Simulation summary

Crystal & Space group & System & Functional & Surface energy γ [J/m^2] \\
\hline
sarcopside-type Ni3(PO4)2 & P21/c & (101) surface, ending in 2 O over P & r²SCAN+U & 0.78 \\
popovite (Cu$_5$O$_2$(AsO$_4$)$_2$) & - & (111) surface plane, O-terminated, with O beneath & r2SCAN & 0.57 \\
SrCeI$_4$ & C2/c, No. 15 & (11-1) surface plane, terminated by a half-occupied layer of I, with I beneath & r2SCAN & 0.27 \\
CuCdF$_4$ & I4/mcm, No. 140 & (112) surface plane, F-terminated, with 2 F beneath & r2SCAN & 0.64 \\
Fe3Al8 & C2/c & (110) surface, ending in Al over FeAl & r2SCAN & 1.81 \\
La$_3$IrO$_7$ & Cmcm, No. 63 & (101) surface plane, terminated by a half-occupied layer of O, with O and O beneath & r2SCAN & 0.96 \\
Sr$_4$Mg$_3$Ag & P4/mmm, No. 123 & (100) surface plane, terminated by a half-occupied layer of Sr, with Mg$_3$Ag beneath & r2SCAN & 0.68 \\
NbRh & P2/m, No. 10 & (100) surface plane, terminated by a half-occupied layer of Rh, with NbRh beneath & r2SCAN & 2.39 \\